Simulation summary

In₄PAs₃ (No. 160), +4.5% biaxial (0001) strain at constant perpendicular cell length | PBEsol | ⟨dNN⟩ 2.657 Å | shortest In nearest-neighbour distance 2.590 Å | longest In bond length in the first coordination shell 2.714 Å